Computed values

According to HSE06 on r²SCAN geometries, a Ga atom (neighbours O at 1.83, 1.85 and 1.87 Å; nearest metal Zn at 2.68 Å; 1.53 Å from the defect) with the most spin in its sphere at an O vacancy (charge +1; the missing O was bonded to 1 Ga and 3 Zn; nearest metals Ga at 1.5 Å, Zn at 1.9 Å, Zn at 2.2 Å, Zn at 2.3 Å and Zn at 3.4 Å) in amorphous gallium-zinc oxide (1:5 Ga:Zn) (remark: not checked against measurements; a learned potential made the glass; this method's Ga and In couplings were 30 to 70% too small in two measured radicals; the isotropic part lacks core polarization; this form is never the stable one in HSE06) has an A_iso(⁶⁹Ga) of 1102 MHz, a ⁶⁹Ga hyperfine tensor principal component with the smallest absolute value of 1029 MHz, a ⁶⁹Ga hyperfine tensor eigenvalue of second-largest magnitude of 1034 MHz and a principal ⁶⁹Ga HFCC (largest in magnitude) of 1245 MHz. According to LAK on r²SCAN geometries, a Ga atom (neighbours O at 1.82, 1.85, 1.86 and 1.91 Å; nearest metal Zn at 3.13 Å; 4.74 Å from the defect) at an O vacancy holding one H (charge 0; as H on metal; the missing O was bonded to 2 In and 1 Ga; nearest metals In at 1.7 Å, In at 2.0 Å, Ga at 2.2 Å, Zn at 3.4 Å and Zn at 3.5 Å) in amorphous oxide with a metal composition of In:Ga:Zn = 1:3:2 (remark: not checked against measurements; a learned potential made the glass; the isotropic part lacks core polarization; this form is never the stable one in HSE06) has an A_iso(⁶⁹Ga) of 46.8 MHz, a ⁶⁹Ga hyperfine tensor principal component with the smallest absolute value of 44.9 MHz, a ⁶⁹Ga hyperfine tensor eigenvalue of second-largest magnitude of 45.1 MHz and a principal ⁶⁹Ga HFCC (largest in magnitude) of 50.5 MHz. According to r²SCAN, a Ga atom (neighbours O at 1.90, 1.94, 1.95, 1.97, 1.99 and 2.21 Å; nearest metal Ga at 2.94 Å; 4.88 Å from the defect) at an O vacancy (charge +1; the missing O was bonded to 3 Ga; nearest metals Ga at 1.9 Å, Ga at 2.0 Å, Ga at 2.2 Å, Ga at 3.1 Å and Ga at 3.3 Å) in amorphous Ga2O3 (remark: not checked against measurements; a learned potential made the glass; this method's Ga and In couplings were 30 to 70% too small in two measured radicals; the isotropic part lacks core polarization; this form is never the stable one in HSE06) has an A_iso(⁶⁹Ga) of 55.6 MHz, a ⁶⁹Ga hyperfine tensor principal component with the smallest absolute value of 53.7 MHz, a ⁶⁹Ga hyperfine tensor eigenvalue of second-largest magnitude of 54.0 MHz and a principal ⁶⁹Ga HFCC (largest in magnitude) of 59.1 MHz. According to LAK on r²SCAN geometries, a Ga atom (neighbours O at 1.81, 1.83, 1.86 and 1.88 Å; nearest metal Ga at 3.00 Å; 4.43 Å from the defect) at an O vacancy (charge +1; the missing O was bonded to 3 Ga; nearest metals Ga at 1.9 Å, Ga at 2.3 Å, Zn at 2.8 Å, Ga at 3.0 Å and Zn at 3.4 Å) in amorphous gallium-zinc oxide (1:1 Ga:Zn) (remark: not checked against measurements; a learned potential made the glass; the isotropic part lacks core polarization; this form is never the stable one in HSE06) has an A_iso(⁶⁹Ga) of 96.0 MHz, a ⁶⁹Ga hyperfine tensor principal component with the smallest absolute value of 93.0 MHz, a ⁶⁹Ga hyperfine tensor eigenvalue of second-largest magnitude of 93.0 MHz and a principal ⁶⁹Ga HFCC (largest in magnitude) of 102 MHz.